formula, space group, system, method, remark, result
Sr2TaO4, I4/mmm, +1.5% uniaxial strain along [100], MS2, -, density of electronic states g(E) within roughly 0.2 eV on either side of the Fermi level 0.365 states/eV per atom
AuCu2Li, I-4m2, -, r2SCAN+SOC, -, density of electronic states g(E) within roughly 0.2 eV on either side of the Fermi level 0.250 states/eV per atom; average Fermi velocity 9.916 10⁵ m/s
NiRuCu3, Imm2, +2.25% shear strain between [010] and [100], optB88-vdW, -, density of electronic states g(E) within roughly 0.2 eV on either side of the Fermi level 0.896 states/eV per atom
SrCd3Al2, P6/mmm, -, r2SCAN, -, density of electronic states g(E) within roughly 0.2 eV on either side of the Fermi level 0.324 states/eV per atom
Hf3B2, P4/mbm, -, r2SCAN, -, density of electronic states g(E) within roughly 0.2 eV on either side of the Fermi level 0.876 states/eV per atom
ZrPt2SSe5, P3m1, -, vdW-DF-cx, -, density of electronic states g(E) within roughly 0.2 eV on either side of the Fermi level 0.140 states/eV per atom
FeHgO, C2/m, spins alternating (010) planes, PBEsol, "doubtful: the cells may differ in a second way, such as a distortion that only some of them made, so their differences needn't come from the stated change", density of electronic states g(E) within roughly 0.2 eV on either side of the Fermi level 0.921 states/eV per atom; energy difference E − E(FM start) 23.97 meV per Fe atom
Sc4Ag2MgAl, R-3m, -, r2SCAN, -, density of electronic states g(E) within roughly 0.2 eV on either side of the Fermi level 0.833 states/eV per atom
Cu5Ga, Cmmm, -, r2SCAN, -, density of electronic states g(E) within roughly 0.2 eV on either side of the Fermi level 0.303 states/eV per atom
WInCl6, F-43m, -, LDA, -, density of electronic states g(E) within roughly 0.2 eV on either side of the Fermi level 0.776 states/eV per atom
Ta8Pb, I4/mmm, -, r2SCAN, -, density of electronic states g(E) within roughly 0.2 eV on either side of the Fermi level 0.949 states/eV per atom
Sn5Pb3Si2, Imm2, -4.5% biaxial strain in the (010) plane, r2SCAN, -, density of electronic states g(E) within roughly 0.2 eV on either side of the Fermi level 0.179 states/eV per atom; average in-plane stress (tensile positive) -3.330 GPa